DFT results

formula	symmetry	case	method	remark	result
tetragonal Zr₃TiN₄(100) surface	I4/mmm	t_film = 9.0 Å	optB88-vdW	doubtful	density of states within about 0.2 eV of the Fermi level 0.434 states/eV per atom
rhombohedral NbS₂H	R3m	freestanding sheet, N = 3 layers	LDA	-	cleavage energy 0.30 J/m²
Hf3Zr2C2N3	Cm	B substituting for C (next to 3 Hf and 3 Zr), 1 in 6	PET-OMAD-S (machine-learned potential)	-	substitution energy 1.10 eV
MgC2	P42/mnm	(110) surface, 13.9 Å film	HISS	-	electron affinity 3.54 eV
orthorhombic TaNiGe(100) surface	Pnma	t_film = 6.2 Å	N12	-	density of states within about 0.2 eV of the Fermi level 1.055 states/eV per atom
tetragonal SrCa₅Zn₄(110) surface	P4/mmm	t_film = 10.4 Å	r²SCAN	-	mean distance to the nearest neighbour 3.137 Å; distance between the film's outermost nuclei 9.268 Å; shortest distance between two atoms 3.013 Å
monoclinic MgSc₆Ir₅	C2/m	manganese atom occupying an iridium lattice site (site 1 of 3), 1 out of 10	HSE	-	substitution energy 4.43 eV
cubic PtSbAs	P2₁3	-	GGA-PBEsol	-	volume 20.1 Å³ per atom
CaMgY₂	-	(110)-oriented slab, ~8 Å thick, indexed on the ordered crystal's axes, outermost Ca replaced by Sr	HSE	-	work function 2.87 eV
orthorhombic HfTi₂SiO₈	Imm2	-	SevenNet-0 (machine-learned potential)	-	lowest optical phonon at the zone centre (negative if imaginary) -111.8 cm⁻¹
tetragonal HfZr₂Ag	P4/mmm	-	r²SCAN+D3(BJ)-ATM	-	energy of formation -0.08 eV per atom
tetragonal TaCu₂Al(110) surface	P4mm	t_film = 9.9 Å	r²SCAN+SOC	-	density of states within about 0.2 eV of the Fermi level 0.514 states/eV per atom